First-principles data

Compound & Symmetry & Case & Theory & Ionization potential [eV] \\
\hline
triclinic C$_{12}$H$_{8}$Cl$_{2}$CoN$_{4}$S$_{2}$ & P$\bar{1}$ & (100) surface, outermost layer H, subsurface Cl, half a layer of C, H, C, CS (out of C$_{2}$HS), 2 C, N, half a layer of H and CHN, from the bulk band edges & hybrid DFT (HSE06) & 5.63 \\
BaPb2(CO3)2F2 & R-3m & (01-12) surface, ending in F over PbO and C, from the bulk band edges & r²SCAN+rVV10 & 6.54 \\
monoclinic ZnIn$_{2}$SeS$_{3}$ & P2/m & (001) surface, outermost layer Se, subsurface S, from the bulk band edges & hybrid DFT (HSE06) & 6.90 \\
monoclinic BiInO$_{4}$ & P2/c & (110) surface, outermost layer 2 O, subsurface BiIn, from the bulk band edges & DFT (r2SCAN) & 7.56 \\
alpha-NiMoO$_{4}$ & - & (11$\bar{1}$) surface, outermost layer 3 O, subsurface Mo, from the bulk band edges & r²SCAN+U & 7.96 \\
tetragonal ordered BeSn$_{0.5}$Ge$_{0.5}$P$_{2}$ & I$\bar{4}$ & (001) surface, outermost layer half a layer of P, subsurface BeSn, from the bulk band edges & hybrid DFT (HSE06) & 4.76 \\
monoclinic Zn$_{3}$Se$_{2}$S & Cc & (010) surface, outermost layer Zn$_{2}$SeS, subsurface Zn$_{2}$Se$_{2}$, from the bulk band edges & DFT (r2SCAN) & 5.96 \\
monoclinic Li$_{2}$Sn(OH)$_{6}$ & P2$_{1}$/c & (011) surface, outermost layer half a layer of H, subsurface Li, from the bulk band edges & DFT (r2SCAN) & 6.51 \\
BaMgF4 & Cmc21 & (010) surface, ending in F over F and Ba, from the bulk band edges & hybrid DFT (HSE06) & 9.89 \\
monoclinic KGdGeS$_{4}$ & P2$_{1}$ & (001) surface, outermost layer K, subsurface S, from the bulk band edges & r²SCAN+rVV10 & 4.39 \\
orthorhombic GeS$_{2}$ & Fdd2 & (100) surface, outermost layer half a layer of Ge, subsurface S, from the bulk band edges & hybrid DFT (HSE06) & 7.27 \\
CoSb2S2O4F12 & P-1 & (010) surface, ending in F over F and S, from the bulk band edges & r²SCAN+U+rVV10 & 8.42 \\
triclinic AuSnF$_{6}$ & P$\bar{1}$ & (212) surface, outermost layer F, subsurface 2 F, from the bulk band edges & r²SCAN+rVV10 & 8.55 \\
tetragonal Ba$_{3}$Cu$_{3}$Sc$_{4}$O$_{12}$ & I4/mcm & (100) surface, outermost layer 2 O, subsurface Cu, from the bulk band edges & DFT (r2SCAN) & 5.62 \\
Co3Sb4O6F6 & R3 & (02-21) surface, ending in half a plane of O2F2 over Sb, from the bulk band edges & r²SCAN+U & 6.26 \\
monoclinic Ba$_{2}$Cd(BO$_{3}$)$_{2}$ & C2/m & (20$\bar{1}$) surface, outermost layer O, subsurface B, from the bulk band edges & DFT (r2SCAN) & 5.61 \\